Computed values

Q: What does rev-vdW-DF2 give for N2O* on O-precovered Ir(111), 9.7 O nm⁻² (slab area 1.03 × 10⁻¹⁴ cm² per cell) (remark: the search may have missed a lower arrangement of the layer)?
A: The d(N–N) in the adsorbate is 1.14 Å and the d(N–O) in the adsorbate is 1.19 Å.